Compound  Symmetry  System  experimental value  Functional  Remark  Result
BaCoGa6  P4/mmm  -  -  SOGGA  -  DOS near EF (about ±0.4 eV) 0.522 states/eV per atom
Sc4Se3Te3  C2, monoclinic  -  -  SevenNet-l3i5+D3(BJ) (machine-learned potential)  -  formation energy -1.45 eV atom⁻¹
Rh3V  P63/mmc, hexagonal  neutral Va_Rh, 24-atom cell  -  r²SCAN  -  average outward displacement of the defect's nearest neighbors -0.032 Å; maximum host-atom displacement Δr_max 0.059 Å
CrPd4  I4/m  -  -  PBEsol+DMFT  not the ground state  largest paramagnetic-state d-shell local moment at long times 4.195 μB; max. d-shell μ_inst 4.307 μB
In3AlAs4  P3m1  (11-20) surface, 10.5 Å film  -  HSE  -  valence band maximum below the vacuum level 5.47 eV
PbS2Sn  C2/m, monoclinic  -  PbS2Sn (teallite, Pnma): density 6.48 g/cm³ (from X-ray cell)  r²SCAN  -  unit cell dimension a 13.80 Å; lattice constant b 4.169 Å; unit-cell edge length c 7.236 Å; D_calc 6.324 g/cm³; average nearest-neighbour interatomic distance 2.911 Å; angle β between the conventional lattice vectors a and c 100.2 deg
CoMoNbTi  F-43m, cubic  -  -  GGA-PBEsol  doubtful  maximum atom-resolved spin moment 0.000 μB; spin polarization ratio near the Fermi energy 6.33 %
Ni5Ti  Cmmm, orthorhombic  -  -  GGA-PBEsol  -  formation energy -0.32 eV atom⁻¹
BaCu2Ni  R-3m, rhombohedral  -  -  GGA-PBEsol  -  DOS near EF (about ±0.2 eV) 0.565 states/eV per atom; mean Fermi speed 4.552 10⁵ m/s; G_Hill 24.30 GPa; modulus of elasticity (Hill average) 64.82 GPa; second-order elastic constant C11 151.7 GPa; second-order elastic constant C12 57.70 GPa
La4Ni3Sb8  Fmm2, orthorhombic  -  -  rev-vdW-DF2  -  DOS near EF (about ±0.4 eV) 0.589 states/eV per atom
Ag2Al3Ca3MgTl6  F222, orthorhombic  -  -  SOGGA11  doubtful: it includes the strain energy of another functional's geometry  formation energy -0.23 eV atom⁻¹
Bi4PdRh  P4/mmm, tetragonal  -  -  r²SCAN+SOC  doubtful: it includes the strain energy of another functional's geometry  formation energy -0.11 eV atom⁻¹
CsSe8Ti5  C2/m, monoclinic  As_Se (site 3 of 4), 1 in 16  -  GGA-PBEsol  -  energy of substitution 1.30 eV
CoMg  Fd-3m, cubic  neutral Va_Co (site 2 of 2), 24-atom cell, Mg-rich  -  SevenNet-0 (machine-learned potential)  -  E_form 1.23 eV
PtSi3P2  P1  -  -  r²SCAN  -  unit cell dimension a 4.867 Å; lattice constant b 5.501 Å; unit-cell edge length c 8.106 Å
PdAg5  Cmmm  (100) surface, 6.1 Å film  -  r²SCAN+SOC  -  work function 4.35 eV
Zn2C2P3N  Cc  -  -  GGA-PBEsol  -  electron band mass 0.41 m₀
Au2GaMg3Y3  P-62m, hexagonal  neutral Ga_i, 27-atom cell  -  GGA-PBEsol  -  DOS near EF (about ±0.4 eV) 0.571 states/eV per atom
Ca2Ir3Si  R-3m, rhombohedral  neutral H_i, 24-atom cell  -  r²SCAN  -  DOS near EF (about ±0.4 eV) 0.535 states/eV per atom
Cd3Zn2S5  Cm  -  -  GGA-PBEsol  -  hole effective mass (harmonic mean over directions) 0.330 m₀
CCo4Fe2Ge2  I4/mmm, tetragonal  (101) surface, 8.3 Å film  -  GGA-PBEsol  -  magnetic moment per atom 0.53 μB per atom
RuNiSi  P3m1  -  -  GGA-PBEsol  -  bulk modulus K 258 GPa
CoGeNiZn  F-43m, cubic  (110) surface, 4.0 Å film  -  HSE  -  magnetic moment per atom 0.46 μB per atom
rock-salt CdSe  -  -  -  HSE  doubtful: the average over energy may be far from the value at the Fermi level itself, and can even change the other way  DOS near EF (about ±0.4 eV) 0.128 states/eV per atom
Ba5TaN4F2  Cm  S substituting for N (4-fold site), 1 in 12  -  r²SCAN+rVV10+SOC  -  DOS near EF (about ±0.4 eV) 0.228 states/eV per atom
ReSe4Te4W3  Imm2, orthorhombic  -  -  rVV10  -  DOS near EF (about ±0.4 eV) 0.222 states/eV per atom
HfIr6Si4  P-6m2  -  -  DFT-LDA  -  DOS near EF (about ±0.4 eV) 0.386 states/eV per atom
KAg3CdC6N6  P312  neutral Ag vacancy, 34-atom cell, from the pure elements  -  SevenNet-l3i5 (machine-learned potential)  -  E_form 0.67 eV
bct In  -  substitutional vanadium impurity, 1 in 32  -  GGA-PBEsol  doubtful  energy of substitution 1.48 eV
Au5La4Y  P4/mmm, tetragonal  (101) surface, 14.4 Å film  -  r²SCAN  -  surface energy per unit area 1.05 J m-2
Ba5BiGe2  Fmmm, orthorhombic  -  -  DFT-LDA  -  DOS near EF (about ±0.4 eV) 0.478 states/eV per atom
Zr3TiTe8  C2/m  neutral F interstitial, 24-atom cell, from the pure elements  -  PET-MAD-S 1.6 (machine-learned potential)  doubtful: it includes the strain energy of another functional's geometry  E_form -2.27 eV